HgTe [F-43m], Zr(Hg) defect, site fraction 1/16
functional: PBEsol+SOC
remark: doubtful: the moment doesn't fit the electron count, so bands are partly filled on this k-mesh
net spin magnetic moment per cell: 0.997 μB
maximum atom-resolved spin moment: 0.503 μB
maximum on-site orbital magnetic moment (absolute value): 0.016 μB

LaFeCoB2 [I-4m2], Co(B)⁰ defect, 25 atoms per supercell, pure elements as reference
functional: PBEsol
energy of formation: 2.3 eV

double perovskite Sr2InReO6, (010) surface, film 8.6 angstroms in thickness
functional: PBEsol
calculated band-gap energy: 0.0 eV

Tl2PbZrS4 [C2/c], H(i)⁰ defect, 32 atoms/cell
functional: r²SCAN
maximum host-atom displacement Δr_max: 0.323 Å

YFe4As2 [P4_2/mnm], (100) surface, film 3.6 angstroms in thickness
functional: PBEsol+SOC
E_vac − E_F: 4.4 eV

Ge3Te4 [R-3m], sheet, 2-layer stack
functional: HSE06
calculated band-gap energy: 0.0 eV

Zr5TiC6 [P-1], O(C) defect (next to 6 Zr), site fraction 1/18
functional: HSE06
electronic density of states near the Fermi level (within about 0.4 eV): 0.120 states/eV per atom

HfVSe3Te [Cm], sheet, 1-layer
functional: HSE06+D3(BJ)
remark: doubtful: it includes the strain energy of another functional's geometry
ΔH_f: -0.9 eV atom⁻¹

Ag2AlGaS4 [I-4]
functional: SevenNet-l3i5+D3(BJ) (machine-learned potential)
incompressibility: 70 GPa

In2Al3P3As2 [Imm2]
functional: r²SCAN+D3(BJ)-ATM
average volume per atom: 23 Å3/atom

Y2SSeH2 [P-3m1], V(Y)⁰ defect, 24 atoms/cell
functional: r²SCAN+rVV10
remark: doubtful: the moment doesn't fit the electron count, so bands are partly filled on this k-mesh
net spin magnetic moment per cell: 2.778 μB
maximum atom-resolved spin moment: 0.435 μB

Zr2PdNi3Al2 [P3m1], V(Zr)⁰ defect (next to 6 Al, 7 Ni and 1 Pd), 32 atoms per supercell, pure elements as reference
functional: optB88-vdW
remark: doubtful: it includes the strain energy of another functional's geometry
energy of formation: 3.9 eV

orthorhombic perovskite ZnGeO3, (001) surface, film 10.0 angstroms in thickness
functional: r²SCAN
calculated E_g (direct): 2.146 eV

Ba2NiCu [R3m]
functional: r²SCAN
unit-cell parameter a: 4.341 Å
unit-cell parameter c: 25.25 Å
theoretical density: 4.799 g/cm³
mean nearest-neighbour (NN) spacing: 2.870 Å
smallest interatomic separation: 2.506 Å

Ba2SrCaO4 [P4/mmm]
functional: SevenNet-0 (machine-learned potential)
remark: doubtful: the cell and its end members may not have kept one structure
mixing enthalpy with respect to Pm-3m Sr3CaO4 and Pm-3m Ba3CaO4: 35.87 meV per atom

Ti2MoPd [P4/mmm], W(Mo) defect, site fraction 1/8
functional: r²SCAN+rVV10
electronic density of states near the Fermi level (within about 0.4 eV): 0.693 states/eV per atom